Computed values

With HSE06+D3(BJ), we obtain for the Nb_Ta defect (site 1 of 3) in 4Ha-tantalum diselenide (substituted fraction x = 1/12) a D(E) averaged from about 0.4 eV below to about 0.4 eV above EF of 0.556 states/eV per atom.